Calculated properties

At the DFT (r2SCAN) level, V_O with added F near the a-Al$_{2}$O$_{3}$/a-InGaZn$_{4}$O$_{7}$ interface (at a depth of 1.0 Å in amorphous InGaZn$_{4}$O$_{7}$ from interface 1) (remark: one site in one model; a lower structure may be missing; not checked against measurements) shows an E$_{bind}$ of F (isolated-atom reference, positive = stable against loss of the atom), E$_{F}$ at the amorphous InGaZn$_{4}$O$_{7}$ VBM of 4.25 eV, a binding energy with respect to atomic F (positive = exothermic binding) at E$_{F}$ = E$_{V}$ + E$_{g}$/2 of amorphous InGaZn$_{4}$O$_{7}$ of 4.91 eV and a F binding energy with E$_{F}$ at the conduction band edge of a-InGaZn$_{4}$O$_{7}$ (free-atom reference, positive = bound) of 5.57 eV.
According to r2SCAN+rVV10, (cyclopentadienyl)tris(dimethylamido)hafnium adsorbed on a full inhibitor layer of butylphosphonic acid (bound by BuPO3H2 + OH* → PC4H10O3* + H2O; 3.4 per nm²) on amorphous SiO$_{2}$ with 4.1×10¹⁴ OH/cm² (1.45 nm² supercell) (remark: one patch of a glass that a learned potential made; the slab has a lower form) has a d(H_mol···O_inh), shortest of 2.38 Å, a z(Hf, precursor) − z(top heavy atom, undisturbed layer) of 0.5 Å and a Bader net charge of the adsorbate of 0.01 e.
According to RPBE//rev-vdW-DF2, splitting of Mo(PF$_{2}$)$_{2}$(PF$_{3}$)$_{3}$* into co-products Mo(PF$_{2}$)$_{2}$(PF$_{3}$)$_{2}$* and PF$_{3}$* on the (110) face of molybdenum (remark: a bond is so stretched that an adsorbate may be little more than its pieces; the barrier may be too low, as DFT didn't follow the whole path) has a forward activation barrier from the adsorbed reactant of 0.20 eV.
According to B2GP-PLYP-D3(BJ)//ωB97X-D3(BJ), the gas-phase dissociative ionization e⁻ + Sn(tBu)(NMe2)3 → Sn(tBu)(NMe2)2 + NMe2⁺ + 2 e⁻ (remark: not checked against measurements; a ground state's spin is unsure; the ion is taken intact, though it has a lower isomer) has a thermochemical threshold at 0 K of 11.30 eV.
At the LAK on r2SCAN geometries level, a Zn atom (bonded to 4 O; 3.85 Å from the defect) at an O vacancy holding one H (charge +1; as H on metal; the missing O was bonded to 2 Ga and 1 Zn; nearest metals Ga at 1.7 Å, Zn at 2.9 Å, Ga at 3.0 Å, Zn at 3.4 Å and Zn at 3.4 Å) in amorphous Ga-Zn mixed oxide with a molar Ga-to-Zn ratio of 1:2 (remark: such values missed their lab check; a learned potential made the glass; the sign means little, as η is near 1) shows a ⁶⁷Zn quadrupole coupling constant (C_Q) of -20.0 MHz.
At the r2SCAN+rVV10 level, cluster of 5 Ir atoms on W(110) (most stable cluster geometry obtained, surface reaction not included) (remark: this method missed its lab check) shows a binding energy per atom relative to isolated adatoms (positive = bound) of 0.24 eV, an E$_{detach}$ (one atom to an isolated adatom) of 0.41 eV, a ΔE per atom relative to bulk metal of -0.42 eV, a cluster binding energy per atom with respect to atoms in vacuum (> 0 if bound) of 8.00 eV and a binding energy relative to separate adsorbed clusters of 3 and 2 atoms (positive if bound) of 0.82 eV.
At the HSE06 ΔSCF on r2SCAN geometries level, amorphous InGaZnO4 (cooled at 270 K/ps) (defect-free, quenched sample 8) (remark: such values missed their lab check; a learned potential made the glass) shows a Δ[E$_{B}$(O 1s) − E$_{B}$(In 3d)] (mean binding energies, relative to crystalline In$_{2}$O$_{3}$) of -0.03 eV, a change in mean [BE(O 1s) − BE(Ga 2p)] vs. crystalline β-Ga$_{2}$O$_{3}$ of -0.42 eV and a Δ[E$_{B}$(O 1s) − E$_{B}$(Zn 2p)] (mean binding energies, relative to crystalline ZnO) of -0.57 eV.
At the DFT (PBEsol) level, pseudomorphic Fe on graphene (remark: the same calculation in r2SCAN+rVV10 missed its lab check on wetting) shows an incremental formation energy per atom of layer 1 vs. unstrained bulk metal (negative values indicate wetting) of 1.78 eV, a formation energy per atom of monolayer 2 relative to the unstrained bulk metal of -0.04 eV, a formation energy per atom of monolayer 3 relative to the unstrained bulk metal of 0.14 eV, a change in surface energy on adding the first monolayer, relative to the bulk metal of 5.44 J/m2 and an adsorption energy per atom of the first monolayer, free-atom reference (positive = exothermic) of 3.88 eV.
At the r2SCAN+rVV10 level, trimethyl(pyrrolidino)silane adsorbed on bare Cu2O(111) (non-dissociative adsorption, θ = 0.81 nm⁻²) shows a net Bader charge of the adsorbate of 0.09 e and an adsorbate-induced shift of the vacuum level of -1.14 eV.
At the DFT (r2SCAN) level, interstitial H in amorphous In-Zn oxide (In:Zn = 1:2) (charge -1, with H bonded to Zn at 1.69 Å, Zn at 1.82 Å, In at 2.13 Å, and 2.53 Å from the nearest O) (remark: a learned potential made the glass; this method's wavenumbers just missed their lab check) shows a highest-frequency H vibrational mode (harmonic) of 1470 cm⁻¹ and a Bader net charge on hydrogen of -0.45 e.
At the r2SCAN+rVV10 level, the reaction O-H* + MoOF4 → O-MoOF3* + HF on amorphous TiO$_{2}$ with 4.1×10¹⁴ OH/cm² (1.46 nm² supercell) (remark: one patch of a glass that a learned potential made) shows a length of the new Mo-O bond in the product of 1.79 Å.
At the LAK + Boltzmann transport with a constant relaxation time level, BaIrP (barium iridium phosphide) (space group #198) (relaxed using the r2SCAN functional) (remark: the same calculation in r2SCAN missed its lab check on Hall coefficients for a constant mean free path) shows a low-field ordinary Hall constant at 295 K (positive if hole-like) of 11.6 ×10⁻¹⁰ m³/C.
At the collision-limit rate theory on r2SCAN-D4//ωB97X-D3(BJ) level, the gas-phase protolysis Cu(Me-amd) + CH3OH → Cu(CH3O) + HMe-amd (HMe-amd: N,N'-dimethylacetamidine, Me-amd: N,N'-dimethylacetamidinate) (remark: the same calculation in ωB97M-V missed its lab check on rates; no saddle was found, and the real rate may be far lower; the pair may be trapped as a complex) shows an upper-bound log₁₀[k$_{∞}$(100 °C)/(cm³ molec⁻¹ s⁻¹)] of -15.4, an upper-bound log₁₀[k$_{∞}$(200 °C)/(cm³ molec⁻¹ s⁻¹)] of -13.9, an upper-bound log₁₀[k$_{∞}$(300 °C)/(cm³ molec⁻¹ s⁻¹)] of -12.9 and an upper-bound log₁₀[k$_{∞}$(400 °C)/(cm³ molec⁻¹ s⁻¹)] of -12.2.
According to PBEsol + Boltzmann transport with a constant mean free path, the Ba-In compound BaIn (space group #63) (r2SCAN-relaxed structure, c < a < b) (remark: the same calculation in r2SCAN missed its lab check; the mean Hall coefficient's sign depends on the scattering that is assumed) has an ordinary low-field Hall coefficient R$_{H}$ for B ∥ a at 295 K (negative for electrons) of -0.005 ×10⁻¹⁰ m³/C, a low-field ordinary Hall constant at 295 K for a field applied along the b direction (positive if hole-like) of 4.20 ×10⁻¹⁰ m³/C, a R$_{H}$ (ordinary, B → 0, B ∥ c, T = 295 K, negative if electron-like) of -10.4 ×10⁻¹⁰ m³/C and a directionally averaged low-field Hall coefficient R$_{0}$ at T = 295 K of -2.05 ×10⁻¹⁰ m³/C.
At the DFT (PBEsol) level, polar orthorhombic ZrO$_{2}$ with Ti substituting for 25% of the cations (zero stress, one Zr$_{24}$Ti$_{8}$O$_{64}$ special quasirandom structure (SQS)) (remark: not checked against measurements) shows a cell length a of 5.220 Å, a unit-cell dimension along the b axis of 4.964 Å and a c-axis lattice parameter of 5.007 Å.
According to r2SCAN+rVV10, cerium-doped tetragonal-phase ZrO$_{2}$ (P42/nmc), doping level 6.25% of cation sites (on a (111) polar-phase template at 0% epitaxial strain, in its own energetically favored orientation, one Zr$_{30}$Ce$_{2}$O$_{64}$ quasirandom configuration) (remark: this method missed its lab check) has an energy referenced to the polar Pca21 film of 17.5 meV per formula unit.